Calculated properties

According to r2SCAN+rVV10, dicarbonyl(cyclopentadienyl)(ethyl)ruthenium adsorbed on a full inhibitor layer of bis(dimethylamino)dimethylsilane (bound by SiMe2(NMe2)2 + H* → SiC4H12N* + C2H7N; 2.1 per nm²) on amorphous SiO2 with 4.1×10¹⁴ OH/cm² (1.45 nm² surface unit cell) (remark: not checked against measurements; one patch of a glass that a learned potential made; the slab has a lower form) has an energy of molecular adsorption, with negative values meaning bound of -0.78 eV.

According to transition-state theory on r2SCAN+rVV10, the reaction C5H7O2* + H2 → Hacac + H* at a full inhibitor layer of acetylacetone (enol) (bound by Hacac + OH* → C5H7O2* + H2O; 2.5 per nm²) on model Ru native oxide: disordered RuO2 overlayer on Ru(0001), 3.8 OH per nm² (A = 1.57 nm², P = 10 Pa) (remark: this method missed its lab check on layers' densities and losses; may be too slow, as its settled product isn't used; one patch of a glass that a learned potential made) has an Arrhenius E_a of the reaction from the adsorbed state at 250 °C of 1.40 eV, a log10 of the attempt frequency for reaction from the adsorbed state in s⁻¹ at 250 °C of 12.5, a base-10 logarithm of the unimolecular rate constant from the adsorbed state in s⁻¹ at 250 °C of -1.0, a log10 of the back-reaction rate constant in s⁻¹ at 250 °C of 5.1, a k_B T² d ln k_des/dT for the gaseous product at 250 °C of 1.61 eV and a log10(A_des / s⁻¹) for the gaseous product at 250 °C of 17.9.

According to transition-state theory on r2SCAN+rVV10, HfCl4 adsorbed on a full inhibitor layer of aniline (bound by aniline + OH* → C6H6N* + H2O; 3.3 per nm²) on hexagonal La2O3(0001) surface with a hydroxyl density of 10.0 OH/nm² (A = 1.20 nm², P = 10 Pa) (remark: not checked against measurements; the slab has a lower form; the surface has many forms, and lower ones may exist; with estimated vibrations) has a log₁₀ of the equilibrium fractional surface coverage of the undissociated molecule at 250 °C, reactions excluded of -8.3.

According to r2SCAN+rVV10, the reaction [C4H9S]* + MoCl5 → Cl* + [C4H9S]MoCl4 at a full inhibitor layer of butanethiol (bound by BuSH → C4H9S* + ½ H2; 5.3 per nm²) on W(110), with half a layer of O in threefold hollows (2×1) (1.70 nm² cell) (remark: not checked against measurements; a higher saddle may lie on the way; an inhibitor lifts off the surface, over an unknown barrier; from a constrained structure, not a true saddle) has a ΔE‡ relative to the separated reactants of 0.03 eV.

At the transition-state theory on HSE06-D3(BJ)//r2SCAN+rVV10 level, SiH3Cl adsorbed on Cl/Si0.5Ge0.5(100)-(2×1) (two Cl per dimer, one on each atom) (1.22 nm² surface unit cell) (remark: not checked against measurements; one random arrangement of the alloy) shows a log10 of the rate constant for non-dissociative desorption in s⁻¹ at 150 °C of 12.9.

According to transition-state theory on rev-vdW-DF2//r2SCAN+rVV10, the reaction Ta(NtBu)(NMe2)3 → C10H26N4Ta* + H* (by C-H scission; Ta(NtBu)(NMe2)3 = (tert-butylimido)tris(dimethylamido)tantalum) at a full inhibitor layer of butanethiol (bound by BuSH → C4H9S* + ½ H2; 5.7 per nm²), less one molecule per cell, on bare Ru(0001) (1.57 nm² cell, gas at 10 Pa) (remark: not checked against measurements; an unconfirmed saddle; assumes that the H is carried off; with estimated vibrations) has a log10 of the site-normalised net rate (s⁻¹) at 150 °C, parallel reactions not considered of -28.0, a log10 of the site-normalised net rate (s⁻¹) at 250 °C, parallel reactions not considered of -24.0 and a log10 of the site-normalised net rate (s⁻¹) at 350 °C, parallel reactions not considered of -21.3.

According to r2SCAN+rVV10, the reaction Mo(cht)(CO)2* + H2 → Mo(cht)(CO)(H2)* + CO on Cu2O(100) with 5.6 bridging OH per nm² (a model of copper's native oxide), carrying the product of Mo(cht)(CO)3 → Mo(cht)(CO)2* + CO (1.43 nm² surface unit cell) (remark: not checked against measurements) has an energy of the adsorbed products relative to the separated reactants of 0.83 eV, an E(separated products) − E(separated reactants) of 1.47 eV and a desorption energy E_des of the gas-phase product of 0.64 eV.

At the transition-state theory on rev-vdW-DF2//r2SCAN+rVV10 level, the reaction HfCl4 → HfCl3* + Cl* at a full inhibitor layer of trimethoxy(propyl)silane (bound by Si(nPr)(OMe)3 → SiC6H15O3* + ½ H2; 1.4 per nm²) on bare Co(0001) surface (A = 1.47 nm², P = 10 Pa) (remark: not checked against measurements; a higher saddle may lie on the way; no saddle was found; the product can fall back, so it assumes a further step that takes 1 s; the products lie above the transition state; with estimated vibrations) shows a log10 of the site-normalised net rate (s⁻¹) at 150 °C, parallel reactions not considered of -8.8, a log10 of the site-normalised net rate (s⁻¹) at 250 °C, parallel reactions not considered of -7.1 and a log10 of the site-normalised net rate (s⁻¹) at 350 °C, parallel reactions not considered of -5.9.

According to transition-state theory on rev-vdW-DF2//r2SCAN+rVV10, the reaction O-H* + MoO2(acac)2 → O-MoO2(acac)* + Hacac (MoO2(acac)2 = bis(acetylacetonato)dioxomolybdenum) on TiN(111) capped by 1 ML O in the next-layer N positions, with one in three O bearing H (A = 1.62 nm², P = 10 Pa) (remark: not checked against measurements; a structure isn't fully relaxed; other bonds change too) has a k_B T² d ln k_des/dT for the gaseous product at 250 °C of 0.89 eV and a log10[k_des(product) (s⁻¹)] at 250 °C of 11.1.

At the r2SCAN+rVV10 level, the reaction HfCl4 → HfCl3* + Cl* at a full inhibitor layer of benzoic acid (bound by PhCOOH + OH* → C7H5O2* + H2O; 5.0 per nm²) on amorphous HfO2 with 6.7×10¹⁴ OH/cm² (1.19 nm² surface unit cell) (remark: not checked against measurements; one patch of a glass that a learned potential made) shows an energy of the adsorbed products relative to the separated reactants of 1.84 eV.

According to transition-state theory on rev-vdW-DF2//r2SCAN+rVV10, the reaction Si-H* + HfCp(NMe2)3 → Si-Hf(C5H5)(NMe2)2* + HNMe2 (HfCp(NMe2)3 = (cyclopentadienyl)tris(dimethylamido)hafnium) on NH2/H-terminated Si(100)-(2×1) (one of each per dimer, all NH2 on the same side of the dimer row) (A = 1.18 nm², P = 10 Pa) (remark: this method missed its lab check on sticking probabilities; a lower path may exist; with estimated vibrations) has a base-10 logarithm of the unimolecular rate constant from the adsorbed state in s⁻¹ at 250 °C of 3.1.

According to rev-vdW-DF2//r2SCAN+rVV10, a full inhibitor layer of aniline (bound by aniline → C6H6N* + ½ H2) on bare Rh(111) surface (0.99 nm² surface unit cell, packing density 3.0 molecules/nm²) (remark: r2SCAN+rVV10 missed its lab check on layers' densities and losses; its electronic state is in doubt) has an average reaction energy per molecule of -1.25 eV.

At the transition-state theory on ωB97M-V//r2SCAN+rVV10 level, tetrakis(ethylmethylamido)hafnium adsorbed on amorphous Al2O3 with 7.2 F per nm² (2.22 nm² cell, gas at 10 Pa) (remark: not checked against measurements; includes a rearrangement of the surface; one patch of a glass that a learned potential made; the slab has a lower form) shows a log₁₀ of the equilibrium fractional surface coverage of the undissociated molecule at 250 °C, reactions excluded of 0.0.

According to r2SCAN+rVV10, the reaction C2H5S* → C2H4 + SH* at a full inhibitor layer of diethyl disulfide (bound by Et2S2 → 2 C2H5S*; 2.6 per nm²) on bare Mo(110) (1.54 nm² cell) (remark: this method missed its lab check on layers' densities and losses; from a constrained structure, not a true saddle; the saddle may be that of another motion) has an activation barrier of 0.90 eV.

According to transition-state theory on rev-vdW-DF2//r2SCAN+rVV10, H2 adsorbed on amorphous Si3N4 with 4.3 NH2 and 4.3 NH per nm², carrying the product of N-H* + MoO2(acac)2 → N-MoO2(acac)* + Hacac (2.33 nm² surface unit cell) (remark: not checked against measurements; one patch of a glass that a learned potential made; the precursor's own reaction is doubtful; the reference surface relaxed to a lower form; the slab has a lower form) has a log10 of the rate constant for non-dissociative desorption in s⁻¹ at 150 °C of 12.7, a log10 of the rate constant for non-dissociative desorption in s⁻¹ at 250 °C of 12.7, a log10 of the rate constant for non-dissociative desorption in s⁻¹ at 350 °C of 12.6 and a log10 of the rate constant for non-dissociative desorption in s⁻¹ at 450 °C of 12.6.

According to transition-state theory on r2SCAN+rVV10, TiBr4 adsorbed on a full inhibitor layer of aniline (bound by aniline → C6H6N* + ½ H2; 5.4 per nm²), less one molecule per cell, on bare Cu(111) surface (A = 1.48 nm², P = 10 Pa) (remark: not checked against measurements; with estimated vibrations) has a log₁₀ of the equilibrium fractional surface coverage of the undissociated molecule at 400 °C, reactions excluded of -10.6.

According to transition-state theory on r2SCAN+rVV10, tricarbonyl(trimethylenemethane)ruthenium adsorbed on a full inhibitor layer of aniline (bound by aniline + OH* → C6H6N* + H2O; 2.7 per nm²) on native oxide of molybdenum, modeled as amorphous MoO3 with 4.1 OH per nm² (1.46 nm² surface unit cell) (remark: not checked against measurements; one patch of a glass that a learned potential made; with estimated vibrations) has a molecular desorption activation energy from the local Arrhenius slope at 250 °C of 0.66 eV, a base-10 logarithm of the Arrhenius A factor for non-dissociative desorption in s⁻¹ at 250 °C of 17.6, a log10 of the rate constant for non-dissociative desorption in s⁻¹ at 150 °C of 9.6, a log10 of the rate constant for non-dissociative desorption in s⁻¹ at 250 °C of 11.2 and a log10 of the rate constant for non-dissociative desorption in s⁻¹ at 350 °C of 12.2.

At the transition-state theory on optB88-vdW//r2SCAN+rVV10 level, the reaction [C4H9O3P]H* + Hf(NMe2)4 → [C4H9O3P]Hf(NMe2)3* + HNMe2 (Hf(NMe2)4 = tetrakis(dimethylamido)hafnium) at a full inhibitor layer of butylphosphonic acid (bound by BuPO3H2 → PC4H10O3* + ½ H2; 4.8 per nm²) on bare Pt(111) surface (A = 1.67 nm², P = 10 Pa) (remark: not checked against measurements; a chelated product may be lower; an upper limit; with estimated vibrations) shows a log10 of the site-normalised net rate (s⁻¹) at 150 °C, parallel reactions not considered of 4.1, a log10 of the site-normalised net rate (s⁻¹) at 250 °C, parallel reactions not considered of 4.1 and a log10 of the site-normalised net rate (s⁻¹) at 350 °C, parallel reactions not considered of 4.0.

According to transition-state theory on rev-vdW-DF2//r2SCAN+rVV10, the reaction SiMe2(NMe2)2 → SiMe2(NMe2)* + NMe2* (SiMe2(NMe2)2 = bis(dimethylamino)dimethylsilane) on wurtzite-type CoO(0001) surface with a bridging OH coverage of 5.7 nm⁻² (model of the native oxide of Co) (A = 1.40 nm², P = 10 Pa) (remark: this method missed its lab check on sticking probabilities; includes a rearrangement of the surface; the product can fall back, so it assumes a further step that takes 1 s; this method nearly closes the oxide's gap) has a log10 of the site-normalised net rate (s⁻¹) at 150 °C, parallel reactions not considered of -3.5, a log10 of the site-normalised net rate (s⁻¹) at 250 °C, parallel reactions not considered of -3.6, a log10 of the site-normalised net rate (s⁻¹) at 350 °C, parallel reactions not considered of -5.1 and a log10 of the site-normalised net rate (s⁻¹) at 450 °C, parallel reactions not considered of -6.4.

At the transition-state theory on r2SCAN+rVV10 level, the reaction C4H9S* + H2 → BuSH + H* at a full inhibitor layer of butanethiol (bound by BuSH → C4H9S* + H*; 5.1 per nm²) on bare C54-TiSi2(001) (1.57 nm² cell, gas at 10 Pa) (remark: this method missed its lab check on layers' densities and losses; the slab has a lower form) shows a k_B T² d ln k_des/dT for the gaseous product at 250 °C of 1.33 eV, a log10(A_des / s⁻¹) for the gaseous product at 250 °C of 18.1 and a log10[k_des(product) (s⁻¹)] at 250 °C of 5.3.

At the transition-state theory on HSE06-D3(BJ)//r2SCAN+rVV10 level, tetrakis(dimethylamido)zirconium adsorbed on a full inhibitor layer of acetylacetone (enol) (bound by Hacac + OH* → C5H7O2* + H2O; 3.0 per nm²) on hydroxylated m-ZrO2(-111) with 4.5 bridging OH/nm² (A = 1.33 nm², P = 10 Pa) (remark: not checked against measurements; with estimated vibrations) shows a log₁₀ of the equilibrium fractional surface coverage of the undissociated molecule at 250 °C, reactions excluded of -9.2.

According to transition-state theory on optB88-vdW//r2SCAN+rVV10, H2 adsorbed on amorphous Ta2O5 at an OH density of 4.7 per nm² on which Ru(cymene)(chd) has bound as O-Ru(cymene)(chd·H)* by taking H from a surface O-H* (A = 1.27 nm², P = 10 Pa) (remark: not checked against measurements; one patch of a glass that a learned potential made; the slab has a lower form) has a log₁₀ of the equilibrium fractional surface coverage of the undissociated molecule at 250 °C, reactions excluded of -7.6.